When the reaction [C4H10O2Si]H* + Ru(EtCp)2 → [C4H10O2Si]Ru(EtCp)* + EtCpH (Ru(EtCp)2 = bis(ethylcyclopentadienyl)ruthenium) at a full inhibitor layer of butyltrihydroxysilane (bound by Si(nBu)(OH)3 + H* → SiC4H11O2* + H2O; 2.8 per nm²), less one molecule per cell, on amorphous SiO2 with 4.1 OH/nm² (surface cell area 1.45 nm², p = 10 Pa) is calculated with transition-state theory on HSE06-D3(BJ)//r2SCAN+rVV10 (remark: not checked against measurements; an unconfirmed saddle; one patch of a glass that a learned potential made; the slab has a lower form; with estimated vibrations), the common logarithm of the forward reaction rate coefficient (per second, from the adsorbed state) at 250 °C is -11.4.

We ran transition-state theory on HSE06-D3(BJ)//r2SCAN+rVV10 on the reaction N-H* + AsH3 → N-AsH2* + H2 on amorphous Si3N4 with 4.3 NH2 and 4.3 NH per nm² (1.16 nm² cell, gas at 10 Pa) (remark: r2SCAN+rVV10 missed its lab check on sticking probabilities; its edge-sharing tetrahedra may be unusually reactive; one patch of a glass that a learned potential made; the saddle covers only part of the step; the slab has a lower form) and found that its common logarithm of the forward reaction rate coefficient (per second, from the adsorbed state) at 250 °C is -10.9.

We ran transition-state theory on optB88-vdW//r2SCAN+rVV10 on the reaction O-H* + acetone → O-(acetone·H)* on amorphous Al2O3 with 7.2 OH/nm² (surface cell area 1.11 nm², p = 10 Pa) (remark: r2SCAN+rVV10 missed its lab check on sticking probabilities; includes a surface proton's move; one patch of a glass that a learned potential made; the slab has a lower form; with estimated vibrations) and found that its common logarithm of the forward reaction rate coefficient (per second, from the adsorbed state) at 250 °C is 1.0.

We ran transition-state theory on HSE06-D3(BJ)//r2SCAN+rVV10 on the reaction O-H* + Ru(tmm)(CO)3 → O-Ru(CO)3(tmm·H)* (Ru(tmm)(CO)3 = tricarbonyl(trimethylenemethane)ruthenium) at a full inhibitor layer of aniline (bound by aniline + OH* → C6H6N* + H2O; 4.2 per nm²) on amorphous HfO2 with 6.7 OH/nm² (surface cell area 1.19 nm², p = 10 Pa) (remark: not checked against measurements; from a constrained structure, not a true saddle; one patch of a glass that a learned potential made; with estimated vibrations) and found that its common logarithm of the forward reaction rate coefficient (per second, from the adsorbed state) at 250 °C is -35.9.